DFT results

compound, space group, functional, energy of formation [eV per atom]
AgBaPO4, P-42c, SevenNet-0+D3(BJ) (machine-learned potential), -2.10